Computed values

* TiN(111), with a full layer of NH in the places of the next N, surface N atom (bonded to 3 Ti, and to Hf of the adsorbate; level with the adsorbate-free surface's top heavy atom) beside the adsorbed product of the step N-H* + Hf(NMe2)4 → N-Hf(NMe2)3* + HNMe2, coverage 1.08 per nm²: RPBE ΔSCF on r2SCAN+rVV10 geometries (remark: its lab check passed, but had no case like this; an idealized termination; the product may have lower forms) Fermi-referenced N 1s XPS binding energy calibrated to a single measured peak 395.88 eV, ΔBE(N 1s) vs. the substrate peak -1.34 eV
* α-cristobalite SiO₂ (101) with silanol number α_OH = 4.9 nm⁻² (single silanols), N atom (in C16H41N4Nb; bonded to 2 C and Nb) of reacted Nb(NtBu)(NEt2)3 (turned into C16H41N4Nb (with H2 from the slab, on O)), at a coverage of 0.61/nm²: r2SCAN ΔSCF on r2SCAN+rVV10 geometries (remark: its lab check passed, but had no case like this; other products may be lower) N 1s XPS peak position on a binding-energy scale zeroed at the adsorbate-free surface's vacuum level and calibrated with one measured line 403.81 eV
* Si(100)-(2×1), with one Cl on each dimer atom, N atom (in C8H24N4Zr; bonded to 2 C and Zr, and to Si of the surface) of reacted Zr(NMe2)4 (split into C6H18ClN3Zr (with Cl from the slab, with no bond to the surface) and C2H6N (on Si)), coverage 0.85 per nm²: r2SCAN ΔSCF on r2SCAN+rVV10 geometries (remark: its lab check passed, but had no case like this; other products may be lower) N 1s XPS peak position on a binding-energy scale zeroed at the adsorbate-free surface's vacuum level and calibrated with one measured line 404.02 eV
* Ru(0001) (clean surface), N atom (bonded to 2 C and Si) of intact adsorbed SiH3(NiPr2), at a coverage of 0.99/nm²: r2SCAN ΔSCF on r2SCAN+rVV10 geometries (remark: its lab check passed, but had no case like this; at best metastable, as a reacted form is lower) Fermi-referenced N 1s XPS binding energy calibrated to a single measured peak 398.22 eV
* (0001) face of beta-Si₃N₄ bearing 6.0 NH₂ and 6.0 NH species per square nanometre, surface N atom (bonded to Si, and to Ta of the adsorbate; accepting an H bond from N; level with the adsorbate-free surface's top heavy atom) beside the adsorbed product of the step N-TaCl4* + NH3 → N-TaCl3(NH2)* + HCl (earlier: TaCl5 binds at N-H and loses Cl as HCl), at a coverage of 0.67/nm²: PBEsol ΔSCF on r2SCAN+rVV10 geometries (remark: its lab check passed, but had no case like this; the product may have lower forms) N 1s XPS peak position on a binding-energy scale zeroed at the adsorbate-free surface's vacuum level and calibrated with one measured line 400.26 eV, ΔBE(N 1s) vs. the substrate peak -0.29 eV
* H-terminated Si₀.₅Ge₀.₅(100)-(2×1) (one H per dimer atom), N atom (in C6H18N3Zr; bonded to 2 C and Zr; one of 3 alike) of the adsorbed product of the step Si-H* + Zr(NMe2)4 → Si-Zr(NMe2)3* + HNMe2, at a coverage of 0.82/nm²: HSE06 ΔSCF on r2SCAN+rVV10 geometries (remark: its lab check passed, but had no case like this; one random arrangement of the alloy; the product may have lower forms) N 1s XPS peak position on a binding-energy scale zeroed at the adsorbate-free surface's vacuum level and calibrated with one measured line 402.86 eV
* hydroxyl-terminated bixbyite In₂O₃(111) with 3.4 bridging OH groups per square nanometer, N atom (in C9H24HfN3; bonded to 2 C and Hf; accepting an H bond from O) of the adsorbed product of the step O-H* + Hf(NEtMe)4 → O-Hf(NEtMe)3* + HNEtMe, at a coverage of 0.56/nm²: HSE06 ΔSCF on r2SCAN+rVV10 geometries (remark: its lab check passed, but had no case like this; the product may have lower forms; less sure, as electrons probably drifted into a level that the hole pulls down) N 1s XPS peak position on a binding-energy scale zeroed at the adsorbate-free surface's vacuum level and calibrated with one measured line 401.88 eV
* pristine C54 TiSi₂(001), N atom (bonded to H and 2 C, and to Ti of the surface) of intact adsorbed pyrrole, at a coverage of 0.64/nm²: r2SCAN ΔSCF on r2SCAN+rVV10 geometries (remark: its lab check passed, but had no case like this; the thin slab distorts; the surface is metastable, as it has a lower form) Fermi-referenced N 1s XPS binding energy calibrated to a single measured peak 400.17 eV
* AlN(10-10) with one OH adsorbed at each top-layer Al site and one H at each top-layer N site, surface N atom (bonded to H and 3 Al; donating an H bond to O; 1.7 Å below the surface's top heavy atom; one of 6 alike): HSE06 ΔSCF on r2SCAN+rVV10 geometries (remark: its lab check passed, but had no case like this; the surface is metastable, as it has a lower form) E_B(N 1s) (E_vac = 0, calibrated to one experimental line) 402.93 eV, ΔBE(N 1s) vs. the substrate peak 1.04 eV
* bare RuAl(110) surface, N atom (bonded to 2 H and C, and to Ru of the surface) of intact adsorbed aniline, at a coverage of 1.00/nm²: RPBE ΔSCF on r2SCAN+rVV10 geometries (remark: its lab check passed, but had no case like this) Fermi-referenced N 1s XPS binding energy calibrated to a single measured peak 400.41 eV
* amorphous HfO2 with 6.7 OH per nm², N atom (in C8H25N4Sn; bonded to H, 2 C and Sn; donating an H bond to O) of reacted Sn(NMe2)4 (turned into C8H25N4Sn (with H from the slab, on Hf and O)), coverage 0.84 per nm²: PBEsol ΔSCF on r2SCAN+rVV10 geometries (remark: its lab check passed, but had no case like this; one small patch, and a learned potential made the glass; other products may be lower) N 1s XPS peak position on a binding-energy scale zeroed at the adsorbate-free surface's vacuum level and calibrated with one measured line 404.46 eV
* OH-terminated amorphous Al₂O₃ (7.2 OH nm⁻²), N atom (in C8H25MoN4; bonded to 2 C and Mo; accepting an H bond from O) of reacted Mo(NMe2)4 (turned into C8H25MoN4 (with H from the slab, on O)), at a coverage of 0.90/nm²: PBEsol ΔSCF on r2SCAN+rVV10 geometries (remark: its lab check passed, but had no case like this; one small patch, and a learned potential made the glass; the surface is metastable, as it has a lower form; other products may be lower) N 1s XPS peak position on a binding-energy scale zeroed at the adsorbate-free surface's vacuum level and calibrated with one measured line 403.62 eV
* bare Rh(111), N atom (bonded to 2 C and Sn, and to Rh of the surface; one of 2 alike) of intact adsorbed Sn(NMe2)4, coverage 1.01 per nm²: RPBE ΔSCF on r2SCAN+rVV10 geometries (remark: its lab check passed, but had no case like this; partly dissociated, with a bond stretched by over 18%; at best metastable, as a reacted form is lower) Fermi-referenced N 1s XPS binding energy calibrated to a single measured peak 397.62 eV
* Mo(110) (clean surface), N atom (bonded to H and 2 C, and to Mo of the surface) of intact adsorbed imidazole, at a coverage of 0.89/nm²: PBEsol ΔSCF on r2SCAN+rVV10 geometries (remark: its lab check passed, but had no case like this) Fermi-referenced N 1s XPS binding energy calibrated to a single measured peak 399.89 eV
* hydroxylated (001) surface of anatase TiO₂ with 4.7 terminal OH groups per nm², N atom (in C6H6N; bonded to H and C, and to Ti of the surface) of the adsorbed product of the step OH* + aniline → NHPh* + H2O, at a coverage of 0.78/nm²: HSE06 ΔSCF on r2SCAN+rVV10 geometries (remark: the real surface's full reconstruction is left out; the product may have lower forms) N 1s XPS peak position on a binding-energy scale zeroed at the adsorbate-free surface's vacuum level and calibrated with one measured line 403.04 eV
* pristine (010) facet of Pnma NiSi (smallest lattice constant b), N atom (bonded to H and 2 C, and to Si of the surface) of intact adsorbed HNEt2, at a coverage of 0.89/nm²: RPBE ΔSCF on r2SCAN+rVV10 geometries (remark: its lab check passed, but had no case like this; the thin slab distorts; the surface is metastable, as it has a lower form) Fermi-referenced N 1s XPS binding energy calibrated to a single measured peak 400.69 eV
* clean a-InGaZnO₄ slab, N atom (bonded to 2 C and Hf, and to Zn of the surface) of intact adsorbed HfCp(NMe2)3, at a coverage of 0.86/nm²: PBEsol ΔSCF on r2SCAN+rVV10 geometries (remark: its lab check passed, but had no case like this; one small patch, and a learned potential made the glass) N 1s XPS peak position on a binding-energy scale zeroed at the adsorbate-free surface's vacuum level and calibrated with one measured line 404.39 eV
* bare W(110), N atom (bonded to 2 C and Si, and to W of the surface) of intact adsorbed SiMe3(NMe2), coverage 0.88 per nm²: RPBE ΔSCF on r2SCAN+rVV10 geometries (remark: its lab check passed, but had no case like this) Fermi-referenced N 1s XPS binding energy calibrated to a single measured peak 399.62 eV
* gaseous tris(dimethylamido)indium (In(NMe2)3), N atom (bonded to 2 C and In; one of 3 alike), gas phase, single molecule: RPBE ΔSCF on r2SCAN+rVV10 geometries (remark: its lab check passed, but lacked some of these elements) E_B(N 1s) (E_vac = 0, calibrated to one experimental line) 403.16 eV, N 1s CLS relative to N coordinated to 3 H in an isolated NH₃ molecule -2.36 eV
* bare Co(0001), N atom (bonded to 3 Co of the surface) of reacted NF3 (split into N (on Co) and 3 × F (on Co)), coverage 1.19 per nm²: RPBE ΔSCF on r2SCAN+rVV10 geometries (remark: its lab check passed, but had no case like this; other products may be lower) Fermi-referenced N 1s XPS binding energy calibrated to a single measured peak 396.52 eV
* TaN(001)/amorphous SiO₂/TaN(001) with an excess of 4.0 O atoms nm⁻², mean line of the regular N atoms inside the electrode in a stack: r2SCAN ΔSCF (remark: one small model of the interface) XPS binding energy of N 1s with respect to the Fermi level, calibrated to a single experimental line 398.04 eV
* gaseous (diisopropylamino)silane (SiH3(NiPr2)), N atom (bonded to 2 C and Si), gas phase, single molecule: PBEsol ΔSCF on r2SCAN+rVV10 geometries E_B(N 1s) (E_vac = 0, calibrated to one experimental line) 403.81 eV, N 1s CLS relative to N coordinated to 3 H in an isolated NH₃ molecule -1.71 eV
* bare GaN(10-10), surface N atom (bonded to H and 3 Ga; level with the adsorbate-free surface's top heavy atom) beside reacted EtSH (split into C2H5S (on Ga) and H (on N)), coverage 1.01 per nm²: HSE06 ΔSCF on r2SCAN+rVV10 geometries (remark: its lab check passed, but had no case like this; other products may be lower) N 1s XPS peak position on a binding-energy scale zeroed at the adsorbate-free surface's vacuum level and calibrated with one measured line 402.52 eV, ΔBE(N 1s) vs. the substrate peak 0.73 eV
* adsorbate-free CoSi₂(111) cut to expose an intact Si-Co-Si sandwich layer, N atom (bonded to 2 C and Ta; N-C 1.45 to 1.46 Å, N-Ta 1.98 Å) of intact adsorbed Ta(NMe2)5, at a coverage of 0.91/nm²: RPBE ΔSCF on r2SCAN+rVV10 geometries (remark: its lab check passed, but had no case like this; at best metastable, as a reacted form is lower; the hole is probably overscreened in this small cell; a charge-transfer final state, so the main line may lie higher) Fermi-referenced N 1s XPS binding energy calibrated to a single measured peak 399.22 eV